Calculated properties

Ru<sub>2</sub>Al<sub>3</sub> in I4/mmm by PW91 => density of states within about 0.4 eV of the Fermi level 0.310 states/eV per atom
NbAsP in C2/m, Cl atom occupying a P lattice site, 1 in 12 by PBEsol => density of states within about 0.4 eV of the Fermi level 0.232 states/eV per atom
hexagonal rhenium diboride in P6<sub>3</sub>/mmc, P atom occupying a B lattice site, 1 in 16 by PBE => density of states within about 0.4 eV of the Fermi level 0.175 states/eV per atom
Ta<sub>2</sub>VC<sub>3</sub> in I4/mmm by LDA => density of states within about 0.4 eV of the Fermi level 0.419 states/eV per atom
TaMo2CrN4 in P3m1, neutral Ta-on-Cr antisite, 32-atom cell by PBEsol (remark: doubtful: a missing or small moment may come from starting with too little spin, or none) => density of states within about 0.4 eV of the Fermi level 0.368 states/eV per atom
CuHg<sub>3</sub>S<sub>4</sub> in Pmm2, Ga atom occupying a Hg lattice site (site 2 of 2), 16.7% Ga by r2SCAN (remark: doubtful: the average over energy may be far from the value at the Fermi level itself, and can even change the other way) => density of states within about 0.4 eV of the Fermi level 0.243 states/eV per atom
ThRu<sub>3</sub>B<sub>2</sub> in P6/mmm by r2SCAN+SOC => density of states within about 0.4 eV of the Fermi level 0.628 states/eV per atom
RuNiAl<sub>2</sub> in P4/mmm, Ir atom occupying a Ru lattice site, 1 in 8 by PBEsol => density of states within about 0.4 eV of the Fermi level 0.344 states/eV per atom
VNb<sub>2</sub>TaO<sub>8</sub> in Cmm2, neutral O-site vacancy (site 2 of 4), 24-atom cell by r2SCAN => density of states within about 0.4 eV of the Fermi level 0.401 states/eV per atom, spin polarisation near the Fermi level 25.54 %, net spin moment of the cell 4.885 μB, largest spin moment on one atom 2.312 μB
ScSn3 in P63/mmc, Lu substituting for Sc, 25% Lu by r2SCAN => density of states within about 0.4 eV of the Fermi level 0.520 states/eV per atom
Fe<sub>2</sub>Pt<sub>3</sub>Ni<sub>3</sub> in P4mm, Cu atom occupying a Ni lattice site (next to 4 Fe, 4 Ni and 4 Pt), 16.7% Cu by vdW-DF-cx => density of states within about 0.4 eV of the Fermi level 1.010 states/eV per atom, spin polarisation near the Fermi level -50.00 %, net spin moment of the cell 17.91 μB, largest spin moment on one atom 3.090 μB
hP12-WB2 in P63/mmc, neutral W vacancy, 48-atom cell by PBEsol => density of states within about 0.4 eV of the Fermi level 0.255 states/eV per atom
GdPt<sub>2</sub>Sn in P6<sub>3</sub>/mmc, Al atom occupying a Sn lattice site, 12.5% Al by PBEsol => density of states within about 0.4 eV of the Fermi level 0.491 states/eV per atom, spin polarisation near the Fermi level -8.75 %, net spin moment of the cell 56.92 μB, largest spin moment on one atom 6.815 μB
Al<sub>3</sub>Ag in Pm-3m by PBE+D3(BJ) (remark: doubtful) => density of states within about 0.4 eV of the Fermi level 0.398 states/eV per atom
RbKBa<sub>6</sub> in P-6m2, neutral Rb-on-Ba antisite (site 1 of 2), 24-atom cell by PBEsol => density of states within about 0.4 eV of the Fermi level 1.557 states/eV per atom
La<sub>3</sub>In<sub>8</sub>Pb in Pmmm, Cd atom occupying an In lattice site (site 3 of 5), 12.5% Cd by LAK (remark: doubtful) => density of states within about 0.4 eV of the Fermi level 0.421 states/eV per atom
cubic Laves phase NaAu<sub>2</sub> by r2SCAN => density of states within about 0.4 eV of the Fermi level 0.242 states/eV per atom
Co<sub>3</sub>Ni<sub>2</sub>Si<sub>10</sub> in C2/m by PBEsol => density of states within about 0.4 eV of the Fermi level 0.210 states/eV per atom
Si7C5Ge2 in P1, neutral Ge vacancy (site 1 of 2), 28-atom cell by PBE => density of states within about 0.4 eV of the Fermi level 0.134 states/eV per atom
GST-124 in R-3m by SCAN => density of states within about 0.4 eV of the Fermi level 0.462 states/eV per atom
SnGePAs in Cm, neutral Ge interstitial, 36-atom cell by PBE => density of states within about 0.4 eV of the Fermi level 0.278 states/eV per atom
Si<sub>4</sub>CGe<sub>3</sub> in Amm2, neutral C-on-Si antisite (next to 2 C), 32-atom cell by GFN1-xTB (tight binding) => density of states within about 0.4 eV of the Fermi level 0.350 states/eV per atom
ZnAl in R-3m, neutral Zn-on-Al antisite, 50-atom cell by PBE (remark: doubtful: the k-mesh, or the interpolation on it, may be too coarse) => density of states within about 0.4 eV of the Fermi level 0.327 states/eV per atom
Ti<sub>2</sub>GaAl in Pmmm, Ta atom occupying a Ti lattice site, under +1% of biaxial strain in the (001) plane ({100} on the underlying tetragonal axes), 25% Ta by PBEsol => density of states within about 0.4 eV of the Fermi level 0.705 states/eV per atom